{"compound": "Ti2RhPtCu2Al2", "space_group": "P-4m2", "system": "Ag substituting for Pt, 1 in 4", "method": "DFT-PBEsol", "substitution energy [eV]": 2.12}